First-principles data

Calculations on LaYbO3 in Pnma with DFT-r2SCAN yield a net magnetic moment of 0.20 μB/atom.